crystal & space group & theory & result \\
\hline
AlInO8W2 & P-3m1 & r2SCAN+U & distance to the next valence band 0.99 eV \\
Bi3Nb12Ta & Pmmm & r²SCAN & formation energy -0.05 eV/atom \\
HfIrTa & Pmmn & r²SCAN & colour CIELAB (L*) 78; colour CIELAB (a*) 2; colour CIELAB (b*) 5; colour CIELAB (C*) 5 \\
Nb4Ti4Zn & I4/mmm & r²SCAN & reflectance (450 nm) 53 %; reflectance (550 nm) 62 %; reflectance (633 nm) 63 %; reflectance (650 nm) 63 % \\
CdF4Li & P-1 & r2SCAN shifted to the HSE06 gap & refractive index at long wavelengths 1.77; electronic permittivity 3.12; refractive index at 589 nm 1.95; birefringence at long wavelengths 0.712; birefringence at 589 nm 1.053; onset of direct absorption at 1 per μm 2.87 eV \\
BiZr2Se6 & C2/m & r2SCAN+rVV10 & resistivity times mean free path along worst axis 201 ×10⁻¹⁶ Ω m² \\
C17H14ClFN2O & P-1 & HSE06 & theoretical band gap 3.68 eV \\
AcGeN5Th2 & I4/mcm & r²SCAN & formation energy -1.44 eV/atom \\